We ran PBE on terbium monotelluride (TbTe) (space group Fm-3m) and found that its crystal density is 8.06 g/cm³, its energy relative to competing phases is 14 meV atom⁻¹ and its DOS at EF is 0.58 per eV per atom.